DFT results

Task: estimate the r2SCAN result for ordered In0.5Al0.5S (C2/m).
Answer: crystallographic density D_x 3.23 g/cm3 and cohesive energy E_c 3.89 eV per atom

Task: estimate the r2SCAN+rVV10 result for TiSiSe3 (P-1).
Answer: crystallographic density D_x 4.59 g/cm3, decomposition energy ΔE_d (compound minus competing phases) 32 meV per atom and cohesive energy E_c 4.47 eV per atom

Q: What does r2SCAN give for GdCr2Si2 (I4/mmm)?
A: The crystallographic density D_x is 6.12 g/cm3, the decomposition energy ΔE_d (compound minus competing phases) is -82 meV per atom, the cohesive energy E_c is 4.61 eV per atom and the density of states at the Fermi energy is 0.45 per eV per atom.

Q: What does r2SCAN give for Eu2IrPd (Fm-3m)?
A: The crystallographic density D_x is 11.38 g/cm3, the decomposition energy ΔE_d (compound minus competing phases) is 128 meV per atom, the cohesive energy E_c is 4.38 eV per atom and the density of states at the Fermi energy is 1.87 per eV per atom.

Task: estimate the PBEsol result for TlTi5Te3 (Cm).
Answer: crystallographic density D_x 7.32 g/cm3 and density of states at the Fermi energy 0.87 per eV per atom

Task: estimate the r2SCAN+D4 result for NH4H2PS2 (Cmme).
Answer: crystallographic density D_x 1.56 g/cm3 and decomposition energy ΔE_d (compound minus competing phases) -53 meV per atom

Task: estimate the r2SCAN+U result for CrO(OH) (R3m).
Answer: crystallographic density D_x 4.06 g/cm3 and decomposition energy ΔE_d (compound minus competing phases) 9 meV per atom
When CrO(OH) (bracewellite, Pnma) is measured, the density is 4.47 g/cm³ (single crystal).

Task: estimate the r2SCAN+rVV10 result for MnCuP (P4/nmm).
Answer: crystallographic density D_x 5.75 g/cm3, decomposition energy ΔE_d (compound minus competing phases) 41 meV per atom and cohesive energy E_c 4.06 eV per atom

Q: What does r2SCAN+rVV10 give for CsAlI4 (cesium tetraiodoaluminate) (I-4)?
A: The crystallographic density D_x is 4.25 g/cm3, the decomposition energy ΔE_d (compound minus competing phases) is -87 meV per atom and the cohesive energy E_c is 2.90 eV per atom.

Q: What does r2SCAN give for NbIrGe (Pnma)?
A: The crystallographic density D_x is 12.71 g/cm3, the cohesive energy E_c is 6.40 eV per atom and the density of states at the Fermi energy is 0.20 per eV per atom.

Q: What does r2SCAN give for AcCrAsH (P4/nmm)?
A: The crystallographic density D_x is 7.63 g/cm3, the decomposition energy ΔE_d (compound minus competing phases) is 5 meV per atom, the cohesive energy E_c is 3.94 eV per atom and the density of states at the Fermi energy is 0.06 per eV per atom.

Q: What does PBE give for La2Pt9B6 (R-3m)?
A: The crystallographic density D_x is 13.53 g/cm3, the cohesive energy E_c is 6.16 eV per atom and the density of states at the Fermi energy is 0.33 per eV per atom.

Q: What does r2SCAN+U give for Li2CoGeO4 (Pc)?
A: The crystallographic density D_x is 4.00 g/cm3 and the decomposition energy ΔE_d (compound minus competing phases) is -29 meV per atom.

Q: What does PBE give for RbCu3S2 (P-3m1)?
A: The crystallographic density D_x is 3.57 g/cm3, the decomposition energy ΔE_d (compound minus competing phases) is -65 meV per atom and the cohesive energy E_c is 3.45 eV per atom.

Q: What does r2SCAN give for LuAlO3 (LuAP) (P6_3cm)?
A: The crystallographic density D_x is 7.43 g/cm3, the decomposition energy ΔE_d (compound minus competing phases) is 62 meV per atom and the cohesive energy E_c is 6.84 eV per atom.
In experiments on LuAlO3 (perovskite, Pnma), the density is 8.34 g/cm³ (single crystal).

Task: estimate the r2SCAN result for LiMgAlH6 (P21).
Answer: crystallographic density D_x 1.34 g/cm3 and cohesive energy E_c 2.51 eV per atom

Task: estimate the r2SCAN+U result for CoAsO4 (Pmn2_1).
Answer: crystallographic density D_x 5.02 g/cm3 and decomposition energy ΔE_d (compound minus competing phases) 130 meV per atom

Task: estimate the PBE result for Na2MnB2O5 (Aea2).
Answer: crystallographic density D_x 2.44 g/cm3, decomposition energy ΔE_d (compound minus competing phases) 44 meV per atom and cohesive energy E_c 5.46 eV per atom

Task: estimate the r2SCAN result for Fe7NiRh (R3).
Answer: crystallographic density D_x 8.47 g/cm3, decomposition energy ΔE_d (compound minus competing phases) 41 meV per atom, cohesive energy E_c 4.81 eV per atom and density of states at the Fermi energy 0.56 per eV per atom

Q: What does r2SCAN+U give for Ca3FeSnO6 (R-3c)?
A: The crystallographic density D_x is 4.60 g/cm3 and the decomposition energy ΔE_d (compound minus competing phases) is 97 meV per atom.

Q: What does r2SCAN give for LiBiO2 (C2/c)?
A: The crystallographic density D_x is 6.93 g/cm3, the decomposition energy ΔE_d (compound minus competing phases) is 5 meV per atom and the cohesive energy E_c is 3.98 eV per atom.

Q: What does PBEsol give for Ba6La2Au3 (R-3m)?
A: The crystallographic density D_x is 5.67 g/cm3 and the density of states at the Fermi energy is 1.33 per eV per atom.

Task: estimate the r2SCAN+rVV10 result for Li4Ag2In (C2/m).
Answer: crystallographic density D_x 5.09 g/cm3, cohesive energy E_c 2.42 eV per atom and density of states at the Fermi energy 0.305 per eV per atom

Task: estimate the PBE result for TlVCl3 (P63/mmc).
Answer: crystallographic density D_x 4.65 g/cm3, decomposition energy ΔE_d (compound minus competing phases) -20 meV per atom and cohesive energy E_c 3.51 eV per atom

Q: What does r2SCAN+D4 give for Te2SO7 (Pmn21)?
A: The crystallographic density D_x is 4.61 g/cm3 and the decomposition energy ΔE_d (compound minus competing phases) is -47 meV per atom.
Experimentally, it has a density of 4.61 g/cm³ (calculated from X-ray cell).

Task: estimate the r2SCAN result for Sc3Hf2Si3 (Cmcm).
Answer: crystallographic density D_x 6.36 g/cm3, cohesive energy E_c 5.64 eV per atom and density of states at the Fermi energy 0.471 per eV per atom

Task: estimate the PBEsol result for CsTl4BrF4 (P2/m).
Answer: crystallographic density D_x 7.44 g/cm3

Q: What does r2SCAN+rVV10 give for elpasolite Cs2NaUCl6?
A: The crystallographic density D_x is 3.85 g/cm3, the decomposition energy ΔE_d (compound minus competing phases) is -27 meV per atom and the cohesive energy E_c is 3.99 eV per atom.

Q: What does r2SCAN give for LiBPO4F (Cc)?
A: The crystallographic density D_x is 2.55 g/cm3, the decomposition energy ΔE_d (compound minus competing phases) is 20 meV per atom and the cohesive energy E_c is 5.56 eV per atom.

Task: estimate the PBE result for Ca2Ir2Ge (Immm).
Answer: crystallographic density D_x 8.56 g/cm3, decomposition energy ΔE_d (compound minus competing phases) 62 meV per atom, cohesive energy E_c 5.01 eV per atom and density of states at the Fermi energy 0.58 per eV per atom

Task: estimate the PBE result for La3Pt4In4 (Immm).
Answer: crystallographic density D_x 10.52 g/cm3, cohesive energy E_c 4.91 eV per atom and density of states at the Fermi energy 0.52 per eV per atom

Task: estimate the r2SCAN result for CuCr2Se3Cl (Ima2).
Answer: crystallographic density D_x 5.17 g/cm3, decomposition energy ΔE_d (compound minus competing phases) 17 meV per atom and cohesive energy E_c 3.66 eV per atom